Calculated properties

Compound & Theory & Energy relative to the starting structure [eV] \\
\hline
Si: silicon with 1 As, 2 N and 1 H added, in charge state +1, structure 6ce1f7 & PBEsol & -0.50 \\